Computed values

MoO3Tl (space group Pm-3m) was studied in r²SCAN, where its enthalpy of formation equals -1.67 eV atom⁻¹.
ordered W0.5Mo0.5Te2 (space group P-6m2) was studied in HSE06+D3, where its enthalpy of formation equals -0.23 eV atom⁻¹.
Within r²SCAN, ordered Ga0.75Al0.25SnO4B (space group P-1) is found to have an enthalpy of formation of -2.16 eV atom⁻¹.
KBCN (space group Ima2) was studied in r²SCAN+rVV10, where its enthalpy of formation equals -0.21 eV atom⁻¹.